First-principles data

## VHf4O8 [Pmmn]
DFT-r2SCAN results
largest atomic magnetic moment: 1.54 Bohr magnetons
magnetic polarization J: 0.00 T
abs((N_↑ − N_↓)/(N_↑ + N_↓)) at EF: 0.00 %
E(lowest non-FM order) − E(FM): -187 meV per magnetic atom

## NiVF4 [Cmmm]
r²SCAN+U results
V/N: 11.8 Å³ per atom

## Al2AgCr [P-3m1]
DFT-r2SCAN results
formation enthalpy: -0.01 eV/atom

## MgGaCl3 [R-3c], (02-21) surface
DFT-r2SCAN results
surface energy γ: 0.20 J/m2

## TaHf2C2N(10-14) slab [P63/mmc]
DFT-r2SCAN results
surface energy γ: 2.77 J/m2

## VFe3O6 [Ibca]
r²SCAN+U results
V/N: 10.4 Å³ per atom

## GaAuPd2O5 [C2/m]
r²SCAN+rVV10 results
magnetic moment per atom: 0.02 Bohr magnetons per atom

## ScCuSn [F-43m]
the relaxation of a second structure type (r²SCAN) results
computed Kohn–Sham gap of the ZrBeSi-type polymorph relative to the original structure: 0.00 eV
relative volume change on going to the ZrBeSi-type phase: -4.8 %

## CrMoB2 [I41md]
DFT-r2SCAN results
largest atomic magnetic moment: 1.08 Bohr magnetons
magnetic polarization J: 0.00 T
abs((N_↑ − N_↓)/(N_↑ + N_↓)) at EF: 0.00 %
E(lowest non-FM order) − E(FM): -30.2 meV per magnetic atom

## K6Ag6BrF23 [Cm]
DFT-r2SCAN results
formation enthalpy: -1.86 eV/atom

## Ti2GeO3 [Pmc21]
r²SCAN+U results
magnetic moment per atom: 0.00 Bohr magnetons per atom

## In2FeTe4 [Cm]
DFT-r2SCAN results
bulk modulus B: 26 GPa

## Ga7Ni12GeAs4(10-1) slab [P1], spin-paired calculation
DFT-r2SCAN results
surface energy γ: 1.38 J/m2

## Ga5InN4 [P3m1]
DFT-r2SCAN results
V/N: 13.5 Å³ per atom

## Fe4Ge3 [R-3m]
DFT-r2SCAN results
magnetic moment per atom: 0.00 Bohr magnetons per atom

## Pd5Te3 [P321]
r²SCAN+rVV10 results
crystal density: 9.29 g/cm3
energy relative to competing phases: 22 meV atom⁻¹
atomization energy per atom: 4.07 eV/atom
DOS(EF): 0.34 per eV per atom

## CuY3O5 [P21/m]
DFT-r2SCAN results
crystal density: 5.11 g/cm3
energy relative to competing phases: 73 meV atom⁻¹
atomization energy per atom: 6.62 eV/atom

## AlC3N5 [Pmmn]
r²SCAN+rVV10 results
formation enthalpy: -0.26 eV/atom

## Ga5Ge2 [R3m]
DFT-r2SCAN results
V/N: 23.1 Å³ per atom

## FeHfSrBaPN2H(001) slab [P4/nmm]
DFT-r2SCAN results
surface energy γ: 0.16 J/m2

## Sn2CdAs2 [R-3m]
r²SCAN+rVV10 results
formation enthalpy: -0.06 eV/atom

## MnCoN2 [I-42d]
DFT-r2SCAN results
V/N: 10.2 Å³ per atom

## TiSi3 [P21/c]
DFT-r2SCAN results
V/N: 15.8 Å³ per atom

## CaAl2O4 [P21/c]
DFT-r2SCAN results
shear modulus: 49 GPa
elastic modulus: 124 GPa